First-principles data

LDA run on Sc₃YGe₄ (space group Cm) finished: electronic density of states near the Fermi level (within about 0.4 eV) = 0.538 states/eV per atom